Calculated properties

When a Mg atom (bonded to 2 C, and to 2 O of the surface) of intact adsorbed MgCp2 on bare a-InGaZnO$_4$ (coverage 0.86 × 10¹⁴ cm⁻²) is calculated with r2SCAN ΔSCF on r2SCAN+rVV10 geometries (remark: not checked against measurements; one small patch, and a learned potential made the glass; partly dissociated, with a bond stretched by over 18%; at best metastable, as a reacted form is lower), the core-level Mg 2p3/2 binding-energy shift (relative to Mg bonded to 10 C in gaseous MgCp2) is -0.46 eV, the initial-state part of the Mg 2p3/2 shift (relative to Mg bonded to 10 C in gaseous MgCp2) is 0.72 eV and the final-state (screening) part of the Mg 2p3/2 shift (relative to Mg bonded to 10 C in gaseous MgCp2) is -1.18 eV.

We ran r2SCAN ΔSCF on r2SCAN+rVV10 geometries on a surface Mg atom (bonded to H and 5 O; level with the adsorbate-free surface's top heavy atom; one of 2 alike) beside intact adsorbed SiH3(NiPr2) on bare MgO(100) (coverage 0.71 per nm²) (remark: its lab check passed, but had no case like this) and found that its Mg 2p3/2 core-level shift with respect to the substrate line is 0.45 eV, its Mg 2p3/2 initial-state shift vs. the substrate line is 0.38 eV and its Mg 2p3/2 final-state shift vs. the substrate line is 0.07 eV.

When a Mg atom (bonded to 10 C) of gaseous bis(ethylcyclopentadienyl)magnesium (Mg(EtCp)2) (free molecule) is calculated with RPBE ΔSCF on r2SCAN+rVV10 geometries (remark: its lab check passed, but lacked some of these elements), the core-level Mg 2p3/2 binding-energy shift (relative to Mg bonded to 10 C in gaseous MgCp2) is -0.30 eV.

We ran HSE06 ΔSCF on r2SCAN+rVV10 geometries on a Mg atom (bonded to 7 C, and to O of the surface) of intact adsorbed MgCp2 on (101) surface of α-cristobalite SiO$_2$ with a single-silanol density of 4.9 nm⁻² (coverage 0.61 × 10¹⁴ cm⁻²) (remark: not checked against measurements; partly dissociated, with a bond stretched by over 18%) and found that its core-level Mg 2p3/2 binding-energy shift (relative to Mg bonded to 10 C in gaseous MgCp2) is -0.21 eV.

We ran PBEsol ΔSCF on r2SCAN+rVV10 geometries on a Mg atom (bonded to 5 C, and to 2 Ni and Si of the surface) of intact adsorbed MgCp2 on clean (010) face of orthorhombic NiSi (Pnma, shortest axis b) (coverage 0.89 × 10¹⁴ cm⁻²) (remark: not checked against measurements; the thin slab distorts; the surface is metastable, as it has a lower form; partly dissociated, with a bond stretched by over 18%; at best metastable, as a reacted form is lower) and found that its core-level Mg 2p3/2 binding-energy shift (relative to Mg bonded to 10 C in gaseous MgCp2, after adding the adsorbate-free surface's work function) is -1.46 eV.

When a Mg atom (bonded to 3 C, and to Co and Si of the surface) of intact adsorbed MgCp2 on Si-terminated bare CoSi$_2$(111) surface (outermost trilayer Si-Co-Si) (coverage 0.91 × 10¹⁴ cm⁻²) is calculated with r2SCAN ΔSCF on r2SCAN+rVV10 geometries (remark: not checked against measurements; partly dissociated, with a bond stretched by over 18%), the core-level Mg 2p3/2 binding-energy shift (relative to Mg bonded to 10 C in gaseous MgCp2, after adding the adsorbate-free surface's work function) is -0.82 eV, the initial-state part of the Mg 2p3/2 shift (relative to Mg bonded to 10 C in gaseous MgCp2, after adding the adsorbate-free surface's work function) is 1.77 eV and the final-state (screening) part of the Mg 2p3/2 shift (relative to Mg bonded to 10 C in gaseous MgCp2, after adding the adsorbate-free surface's work function) is -2.59 eV.

We ran r2SCAN ΔSCF on r2SCAN+rVV10 geometries on a Mg atom (in C5H5Mg; bonded to 5 C, and to 3 Co of the surface) of reacted MgCp2 (split into C5H5Mg (on Co) and C5H5 (on Co)) on uncovered (0001) face of cobalt (coverage 1.19 × 10¹⁴ cm⁻²) (remark: not checked against measurements; other products may be lower) and found that its core-level Mg 2p3/2 binding-energy shift (relative to Mg bonded to 10 C in gaseous MgCp2, after adding the adsorbate-free surface's work function) is -1.72 eV, its initial-state part of the Mg 2p3/2 shift (relative to Mg bonded to 10 C in gaseous MgCp2, after adding the adsorbate-free surface's work function) is 0.85 eV and its final-state (screening) part of the Mg 2p3/2 shift (relative to Mg bonded to 10 C in gaseous MgCp2, after adding the adsorbate-free surface's work function) is -2.57 eV.

When a Mg atom (in C5H5Mg; bonded to 5 C, and to 3 O of the surface) of the adsorbed product of the step O-H* + MgCp2 → O-Mg(C5H5)* + CpH on hydroxylated α-Al2O3(0001), with 15.3 bridging OH per nm² (coverage 0.73 per nm²) is calculated with PBEsol ΔSCF on r2SCAN+rVV10 geometries (remark: not checked against measurements; the product may have lower forms), the core-level Mg 2p3/2 binding-energy shift (relative to Mg bonded to 10 C in gaseous MgCp2) is -2.84 eV.

When a Mg atom (bonded to 4 C, and to 2 N and Al of the surface) of intact adsorbed MgCp2 on clean AlN(10-10) (coverage 1.08 × 10¹⁴ cm⁻²) is calculated with PBEsol ΔSCF on r2SCAN+rVV10 geometries (remark: not checked against measurements; partly dissociated, with a bond stretched by over 18%), the core-level Mg 2p3/2 binding-energy shift (relative to Mg bonded to 10 C in gaseous MgCp2) is -0.87 eV.

When a Mg atom (bonded to 4 C, and to 2 Ru of the surface) of intact adsorbed MgCp2 on clean RuAl(110) (coverage 1.00 × 10¹⁴ cm⁻²) is calculated with r2SCAN ΔSCF on r2SCAN+rVV10 geometries (remark: not checked against measurements; partly dissociated, with a bond stretched by over 18%; at best metastable, as a reacted form is lower), the core-level Mg 2p3/2 binding-energy shift (relative to Mg bonded to 10 C in gaseous MgCp2, after adding the adsorbate-free surface's work function) is -1.67 eV, the initial-state part of the Mg 2p3/2 shift (relative to Mg bonded to 10 C in gaseous MgCp2, after adding the adsorbate-free surface's work function) is 0.88 eV and the final-state (screening) part of the Mg 2p3/2 shift (relative to Mg bonded to 10 C in gaseous MgCp2, after adding the adsorbate-free surface's work function) is -2.55 eV.

When a Mg atom (in C5H5Mg; bonded to 5 C, and to Si of the surface) of the adsorbed product of the step Si-H* + MgCp2 → Si-Mg(C5H5)* + CpH on 2×1-reconstructed Si(100) slab with both atoms of every dimer singly H-terminated (coverage 0.85 × 10¹⁴ cm⁻²) is calculated with r2SCAN ΔSCF on r2SCAN+rVV10 geometries (remark: not checked against measurements; the product may have lower forms), the core-level Mg 2p3/2 binding-energy shift (relative to Mg bonded to 10 C in gaseous MgCp2) is -1.29 eV, the initial-state part of the Mg 2p3/2 shift (relative to Mg bonded to 10 C in gaseous MgCp2) is 0.67 eV and the final-state (screening) part of the Mg 2p3/2 shift (relative to Mg bonded to 10 C in gaseous MgCp2) is -1.96 eV.